Computed values

| Compound | System | Theory | Remark | log10 of the forward reaction rate per site in s⁻¹ at unit coverages and 200 °C | log10 of the forward reaction rate per site in s⁻¹ at unit coverages and 300 °C | log10 of the forward reaction rate per site in s⁻¹ at unit coverages and 400 °C | log10 k_b (s⁻¹ per site, unit coverages) at 300 °C |
|---|---|---|---|---|---|---|---|
| reaction Rh(EtCp)(chd)* + O* → Rh(chd)* + cyclo[C(CH2CH3)(O)CHCHCHCH]* on Rh(211) | chd: 1,3-cyclohexadiene | harmonic transition-state theory on r2SCAN+rVV10//rev-vdW-DF2 | the same calculation in rev-vdW-DF2 missed its lab check on barriers; a much lower path may exist; only an estimate, as no saddle converged; the slab's lower magnetic state isn't used | -15.7 | -10.6 | -7.0 | -15.0 |